Calculated properties

Task: estimate the dielectric-dependent PBE0 result for the a-Zr₀.₉Hf₀.₁O₂/Si insulator-semiconductor interface (remark: a learned potential made the glass; this method failed its lab check).
Answer: calculated insulator gap 5.576 eV